Computed values

[r2SCAN+U with the gap of HSE06, with independent particles] triclinic Bi₁₇W₃O₃₃ (No. 1): film extinction coefficient at 365 nm = 0.32, Re(ñ) of the film at 365 nm = 3.05
[the Boltzmann equation for a metal (on r2SCAN's electron-phonon coupling, with PBEsol's spin-orbit correction)] orthorhombic Sc₂GaSn₃ (No. 38), spin-orbit: if heavy: resistivity due to electron-phonon scattering at 300 K = 25.82 μΩ-cm, phonon-limited resistivity at 300 K along the most conductive direction (r2SCAN, with any spin-orbit correction) = 18.50 μΩ-cm, resistivity along the most resistive direction divided by that along the least resistive (r²SCAN, any spin-orbit correction included) = 1.95, electron mean free path λ at 300 K (r2SCAN, with any SOC correction) = 5.9 nm, Drude momentum relaxation time of electrons at 300 K in r2SCAN, with any spin-orbit coupling correction included = 7.5 fs, r2SCAN resistivity of a square wire of width 8 nm at 300 K, including any spin-orbit correction = 30.7 μΩ-cm